Calculated properties

We ran HSE06 hybrid DFT on a Si dangling bond (backed by three Si) near the interface of SiO2 on Si(001) (model 3) (0.8 Å into the Si from interface 2, total charge 0, reaction: Si• + HF → Si-F + H) (remark: one path at one site in one model; not checked against measurements) and found that its reaction energy from separated reactants to separated products is 0.45 eV.
We ran RPBE on the •Si≡Si3 defect near the HfO2/Si(001) interface (0.6 Å into the Si from interface 1, the upper (001) face of Si against HfO2, total charge 0, reaction: Si• + HF → Si-F + H) (remark: one path at one site in one model; an end point may not be fully relaxed; not checked against measurements) and found that its reaction energy from separated reactants to separated products is 0.95 eV.